Within PBEsol, Ta2CoRu5 (space group I4/mmm, No. 139) is found to have a bulk elastic modulus of 298 GPa. Within r2SCAN+D3(BJ), 2H-niobium disulfide (under biaxial strain of -2.4% in the (0001) plane) is found to have a density of states N(E) averaged over approximately EF ± 0.2 eV of 0.803 states/eV per atom, a strain energy Es of 18.14 meV per atom and a mean in-plane stress (negative in compression) of -6.726 GPa.